DFT results

With r²SCAN with spin–orbit coupling, we obtain for orthorhombic Ir3 Li1 [Imm2] (remark: not checked against measurements) a ballistic conductance per unit area across the (001) plane of 0.739 ×10¹⁵ S/m², a ballistic conductance per unit area across the (100) plane of 1.10 ×10¹⁵ S/m², a ballistic conductance per unit area across the (010) plane of 0.634 ×10¹⁵ S/m², a ballistic conductance per unit area across the (110) plane of 1.08 ×10¹⁵ S/m², a ballistic conductance per unit area across the (101) plane of 1.02 ×10¹⁵ S/m² and a ballistic conductance per unit area across the (011) plane of 0.745 ×10¹⁵ S/m².

With PBEsol, we obtain for hexagonal Ge1 Hf1 Os1 [P-62m] (remark: not checked against measurements; the lattice has imaginary phonons at 295 K in one or more functionals) a ballistic conductance per unit area across the (0001) plane of 0.765 ×10¹⁵ S/m², a ballistic conductance per unit area across the (10-10) plane of 0.239 ×10¹⁵ S/m², a ballistic conductance per unit area across the (11-20) plane of 0.237 ×10¹⁵ S/m², a ballistic conductance per unit area across the (10-11) plane of 0.667 ×10¹⁵ S/m² and a ⟨G/A⟩ in the ballistic limit, averaged over all plane normals of 0.478 ×10¹⁵ S/m².